Calculated properties

With r2SCAN ΔSCF on r2SCAN+rVV10 geometries, we obtain for a surface Rh atom (bonded to 9 Rh, and to O of the adsorbate; 0.1 Å above the adsorbate-free surface's top heavy atom; one of 2 alike) beside intact adsorbed hexafluoroacetylacetone (enol) on Rh(111) (clean surface) (coverage 1.01 per nm²) (remark: its lab check passed, but had no case like this) a BE(Rh 3d5/2) relative to the Fermi edge with single-line experimental calibration of 306.84 eV, a Rh 3d5/2 binding energy shift relative to the substrate peak of -0.38 eV, an initial-state contribution to the substrate-referenced rhodium 3d5/2 binding-energy shift of -0.42 eV and a screening component of the substrate-referenced rhodium 3d5/2 binding-energy shift of 0.04 eV.